Simulation summary

formula  system  method  vacuum-referenced highest occupied level of the unreacted slab [eV]  lowest unoccupied eigenvalue of the slab prior to the step (E_vac = 0) [eV]  highest occupied level of the slab relative to the vacuum level after the reaction and removal of any gaseous product [eV]  lowest unoccupied energy level of the product slab with respect to vacuum, without any gaseous by-product [eV]
α-cristobalite SiO2(101) with 4.9 single silanols per nm²  reaction O-H* + Si(OEt)4 + MeNH2 → O-Si(OEt)3* + EtOH + MeNH2 (first ligand exchange), 1.63 nm² cell  r2SCAN+rVV10  -8.31  -1.60  -7.03  -0.87